Calculated properties

With PW91, we obtain for CrVO4-type PVO4 [Cmcm] (remark: not the ground state) a theoretical energy band gap of 0.00 eV.
As measured, NNb (phase not stated) has a band gap of 0 eV (a metal, no gap). Calculations on δ′-NNb with PBEsol+SOC yield a theoretical energy band gap of 0.00 eV.
Calculations on a nanosheet of ordered AlSe0.5S0.5 with HSE06@PBE yield a theoretical energy band gap of 2.83 eV.
With r²SCAN, we obtain for ordered Cd0.2Mg0.8O [#119] (ε_biax = +0.8% in the (001) plane) a theoretical energy band gap of 2.36 eV.